Computed values

crystal & symmetry & case & method & result \\
\hline
Ni$_3$CaB$_2$ & P6/mmm, hexagonal & (21-30) facet, ISPIN = 1 & DFT (PBEsol) & surface energy 1.89 J/m² \\
Al$_2$TaSc & I4/mmm, tetragonal & - & r2SCAN meta-GGA & volume 17.5 Å³ per atom \\